First-principles data

[DFT-r2SCAN] amorphous InGaZnO4, O atom (bonded to 2 Ga and 1 Zn; 3.25 Å from the defect) at an O vacancy (charge 0; the missing O was bonded to 2 In and 1 Zn; nearest metals In at 1.8 Å, In at 1.8 Å, Zn at 2.9 Å, Zn at 3.4 Å and Ga at 3.6 Å) (remark: such values missed their lab check; a learned potential made the glass): ¹⁷O quadrupole coupling C_Q (eQV_zz/h) = 6.12 MHz, asymmetry parameter η of the electric field gradient tensor = 0.44
[DFT-r2SCAN] amorphous In-Ga-Zn oxide (In:Ga:Zn = 1:2:1), O atom (bonded to 1 In and 2 Ga at 1.84 to 2.27 Å), defect-free, quenched sample 3 (remark: such values missed their lab check; a learned potential made the glass): ¹⁷O quadrupole coupling C_Q (eQV_zz/h) = 4.38 MHz, asymmetry parameter η of the electric field gradient tensor = 0.26